Simulation summary

Task: estimate the PBEsol result for LiCu3 (space group Pm-3m, cubic) (+3.6% shear deformation between [110] and [001]) (remark: without LO-TO splitting).
Answer: highest phonon wavenumber at q = 0 (without LO–TO splitting) 453 cm^-1

Q: What does r²SCAN give for PdAuIn2 (space group P-3m1) (-3% biaxial strain in the (0001) plane) (remark: without LO-TO splitting)?
A: The highest phonon wavenumber at q = 0 (without LO–TO splitting) is 166 cm^-1.

Task: estimate the r²SCAN result for Mg2SiS4 (space group Fd-3m, cubic) (remark: without LO-TO splitting).
Answer: highest phonon wavenumber at q = 0 (without LO–TO splitting) 470 cm^-1

Q: What does r²SCAN give for ordered Cs1.25K0.75S0.5Se0.5 (space group Cm, monoclinic) (-1.2% uniaxial strain parallel to [100]) (remark: without LO-TO splitting)?
A: The highest phonon wavenumber at q = 0 (without LO–TO splitting) is 174 cm^-1.